With r2SCAN+rVV10, we obtain for the (001) surface of TaNiGe (Pnma) (10.7 Å film) a surface formation energy of 2.90 J m⁻².